Computed values

## Ta3CoN (space group P-1)
r2SCAN results
number of 5d electrons per tantalum atom in filled states: 3.8
occupied Ta 5d band center relative to the Fermi level: -3.00 eV
number of 3d electrons per cobalt atom in filled states: 7.8
occupied Co 3d band center relative to the Fermi level: -2.39 eV
number of 2p electrons per nitrogen atom in filled states: 4.1
occupied N 2p band center relative to the Fermi level: -6.52 eV

## SrYPd2P2 (space group P-3m1)
r2SCAN results
number of 4d electrons per yttrium atom in filled states: 1.9
number of 4d electrons per palladium atom in filled states: 9.3
occupied Pd 4d band center relative to the Fermi level: -3.38 eV
number of 3p electrons per phosphorus atom in filled states: 4.1
occupied P 3p band center relative to the Fermi level: -3.11 eV

## Mg$_{2}$Au$_{9}$ (space group C2/m, No. 12)
r2SCAN results
number of 5d electrons per gold atom in filled states: 9.8
occupied Au 5d band center relative to the Fermi level: -4.59 eV

## Zn7Ga6 (space group R-3m)
r2SCAN results
number of 3d electrons per zinc atom in filled states: 10
occupied Zn 3d band center relative to the Fermi level: -7.97 eV
number of 4s electrons per gallium atom in filled states: 1.5
occupied Ga 4s band center relative to the Fermi level: -5.61 eV
number of 4p electrons per gallium atom in filled states: 2.4
occupied Ga 4p band center relative to the Fermi level: -4.07 eV

## BaPb$_{3}$ (space group R$\bar{3}$m, No. 166)
r2SCAN results
number of 5p electrons per barium atom in filled states: 5.9
occupied Ba 5p band center relative to the Fermi level: -14.07 eV
number of 6s electrons per lead atom in filled states: 1.8
occupied Pb 6s band center relative to the Fermi level: -8.30 eV
number of 6p electrons per lead atom in filled states: 2.6
occupied Pb 6p band center relative to the Fermi level: -2.09 eV

## CsLi$_{2}$I$_{2}$Cl (space group Cmcm, No. 63)
r2SCAN+rVV10 results
number of 5p electrons per cesium atom in filled states: 6.0
DOS-weighted average of E − E$_{VBM}$ over occupied Cs 5p states: -7.13 eV
number of 5p electrons per iodine atom in filled states: 5.7
DOS-weighted average of E − E$_{VBM}$ over occupied I 5p states: -0.84 eV
number of 3p electrons per chlorine atom in filled states: 5.8
DOS-weighted average of E − E$_{VBM}$ over occupied Cl 3p states: -2.73 eV

## La12Co7Al (space group R-3)
r2SCAN results
number of 5d electrons per lanthanum atom in filled states: 2.3
occupied La 5d band center relative to the Fermi level: -1.56 eV
number of 4f electrons per lanthanum atom in filled states: 0.2
occupied La 4f band center relative to the Fermi level: -1.43 eV
number of 3d electrons per cobalt atom in filled states: 7.9
occupied Co 3d band center relative to the Fermi level: -1.69 eV

## Ba$_{3}$Ga$_{2}$Si$_{3}$ (space group Cmcm, No. 63)
r2SCAN results
number of 5p electrons per barium atom in filled states: 6.0
occupied Ba 5p band center relative to the Fermi level: -13.81 eV
number of 4s electrons per gallium atom in filled states: 1.2
occupied Ga 4s band center relative to the Fermi level: -6.86 eV
number of 4p electrons per gallium atom in filled states: 2.7
occupied Ga 4p band center relative to the Fermi level: -2.84 eV

## Ba$_{2}$UTiTe$_{7}$ (space group Pnma, No. 62)
r2SCAN+rVV10 results
number of 5p electrons per barium atom in filled states: 6.0
occupied Ba 5p band center relative to the Fermi level: -13.60 eV
number of 6d electrons per uranium atom in filled states: 2.5
number of 5f electrons per uranium atom in filled states: 3.0
occupied U 5f band center relative to the Fermi level: -0.68 eV
number of 3d electrons per titanium atom in filled states: 2.9

## KHgFe$_{2}$I$_{8}$ (space group P$\bar{1}$, No. 2)
r2SCAN+U+rVV10 results
number of 3p electrons per potassium atom in filled states: 6.0
occupied K 3p band center relative to the Fermi level: -13.70 eV
number of 5d electrons per mercury atom in filled states: 10
occupied Hg 5d band center relative to the Fermi level: -6.62 eV
number of 3d electrons per iron atom in filled states: 6.2
occupied Fe 3d band center relative to the Fermi level: -4.86 eV

## paranatrolite (Na$_{2}$Al$_{2}$Si$_{3}$O$_{10}$·3H$_{2}$O)
r2SCAN results
number of 2p electrons per oxygen atom in filled states: 5.2
DOS-weighted average of E − E$_{VBM}$ over occupied O 2p states: -2.58 eV

## Zn(IO$_{3}$)(OH) (space group Cc, No. 9)
r2SCAN+rVV10 results
number of 3d electrons per zinc atom in filled states: 9.9
DOS-weighted average of E − E$_{VBM}$ over occupied Zn 3d states: -4.01 eV
number of 1s electrons per hydrogen atom in filled states: 0.3
DOS-weighted average of E − E$_{VBM}$ over occupied H 1s states: -5.70 eV
number of 5p electrons per iodine atom in filled states: 2.2
DOS-weighted average of E − E$_{VBM}$ over occupied I 5p states: -5.06 eV

## Ni$_{5}$PdSbTe$_{2}$ (space group I4mm, No. 107)
r2SCAN results
number of 5p electrons per antimony atom in filled states: 3.6
occupied Sb 5p band center relative to the Fermi level: -5.28 eV
number of 5s electrons per tellurium atom in filled states: 1.8
occupied Te 5s band center relative to the Fermi level: -12.49 eV
number of 5p electrons per tellurium atom in filled states: 4.3
occupied Te 5p band center relative to the Fermi level: -4.45 eV

## Ca4BiAsBr2 (space group P2/m)
r2SCAN+rVV10 results
number of 4p electrons per arsenic atom in filled states: 5.0
DOS-weighted average of E − E$_{VBM}$ over occupied As 4p states: -1.60 eV
number of 4p electrons per bromine atom in filled states: 5.7
DOS-weighted average of E − E$_{VBM}$ over occupied Br 4p states: -5.15 eV

## RuRh$_{2}$ (space group I4/mmm, No. 139)
r2SCAN results
number of 4d electrons per ruthenium atom in filled states: 7.1
occupied Ru 4d band center relative to the Fermi level: -3.28 eV
number of 4d electrons per rhodium atom in filled states: 8.1
occupied Rh 4d band center relative to the Fermi level: -3.15 eV

## C$_{10}$H$_{10}$BrNO$_{3}$S (space group P$\bar{1}$, No. 2)
r2SCAN+rVV10 results
number of 2p electrons per nitrogen atom in filled states: 3.6
DOS-weighted average of E − E$_{VBM}$ over occupied N 2p states: -5.27 eV
number of 3p electrons per sulfur atom in filled states: 1.5
DOS-weighted average of E − E$_{VBM}$ over occupied S 3p states: -7.45 eV
number of 4p electrons per bromine atom in filled states: 5.0
DOS-weighted average of E − E$_{VBM}$ over occupied Br 4p states: -2.48 eV